[HISS] H_i near the SiO₂/4H-SiC(11̄00) interface, 0.9 Å into the amorphous SiO2 from interface 1, bonded to 1 O at charge +1, bonded to 1 O at charge -1, Fermi level at the VBM of 4H-SiC, against H2 molecules (remark: one site in one model; not checked against measurements): formation energy for a defect charge of +1 = -1.61 eV
[r²SCAN on HSE06 geometries] monoclinic InGaZnO₄ (space group P2/m), substitutional Ag impurity at the Ga site, Ga and Zn ordered in rows, charge -1, spin 1/2, about Cs symmetry, nucleus: O with 1 Ag at 2.09 Å and 3 In at 2.16 to 2.19 Å, 2.09 Å from the atom with the most spin: ¹⁷O quadrupolar coupling constant C_Q = -2.01 MHz, site spin magnetisation (Voronoi-cell integration) = 0.123 electrons
[r²SCAN+rVV10] stepped Si(001)-2x1:H surface, SB steps, rebonded edge structure, reaction SiH4(g) + H* → SiH3* + H2(g) (exchange with a surface group; the molecule's Si atom gives one of its own H atoms to the leaving group, and takes the surface's) at a surface Si atom that is rebonded to a step, 4.73 nm² cell (remark: not checked against measurements): energy of adsorption before reaction, with negative values for bound states = -0.20 eV, reaction energy from separated reactants to separated products = -0.16 eV, pre-desorption reaction energy, from separated reactants to adsorbed products = -0.21 eV, product desorption energy = 0.05 eV
[RPBE//rev-vdW-DF2] C5H5 adsorbed on the N/Ti-terminated TiN(100) surface, 1.07 nm² cell (remark: not checked against measurements; a forced packing, past saturation): average formation energy per adsorbate at a coverage of 4.7 nm⁻², relative to gas-phase CH₄ and H₂ = 7.55 eV, average formation energy per adsorbate at a coverage of 5.6 nm⁻², relative to gas-phase CH₄ and H₂ = 8.03 eV
[PBEsol] D022 TaNi₃ (space group I4/mmm) (remark: not checked against measurements): a-axis Drude plasma energy squared = 20.2 eV², ħ²ω_p² (Drude, E ∥ c) = 14.8 eV²
[PBEsol] individual Ru ad-atom on Ru(0001) whose topmost layer has one in four atoms replaced by Ge (remark: the same calculation in r2SCAN+rVV10 missed its lab check on metal adatoms; the added element's arrangement is assumed): adsorption energy relative to the free atom (negative = bound) = -5.880 eV
[DD-PBE0 on HSE06 geometries] hexagonal La₂O₃, O vacancy neighboring an O vacancy, charge -3, spin 3/2, on the O site with 4 La at a mean 2.39 Å and the O site with 4 La at a mean 2.39 Å, about C2h symmetry, nucleus: La with 6 O at 2.37 to 2.84 Å, 3.72 Å from the atom with the most spin, mean of 4 alike (remark: hardly checked against measurements for such a metal; the ground state is unsure; the orbital term is left out, and may be large; the isotropic part lacks core polarization): ¹³⁹La Fermi contact hyperfine coupling = 12.3 MHz, anisotropic HF constant b of ¹³⁹La (defined by A∥ = a + 2b) = -3.74 MHz
[transition-state theory on r²SCAN+rVV10] native cobalt oxide, modelled as wurtzite CoO(0001) with 5.7 bridging OH/nm², reaction BuSH → SBu* + H* (by S-H scission; BuSH = butanethiol), 1.40 nm² cell, gas at 10 Pa (remark: this method missed its lab check on sticking probabilities; a lower path may exist; an unconfirmed saddle; includes a rearrangement of the surface; with estimated vibrations): log10(ν / s⁻¹) of the reaction out of the adsorbed state at 250 °C = 12.5, log10(k/s⁻¹) from the adsorbed state at 250 °C = 10.5